Calculated properties

(010)-oriented orthorhombic C₆LiNa₅ surface (Imm2, No. 44), film thickness 12.1 Å / PBEsol / EA 1.38 eV
hexagonal Cd₃SeTe₂ (P6₃mc, No. 186), neutral Se vacancy (VSe), 36-atom simulation cell, with respect to the elemental phases / RPBE (remark: doubtful: it includes the strain energy of another functional's geometry) / E_form 2.38 eV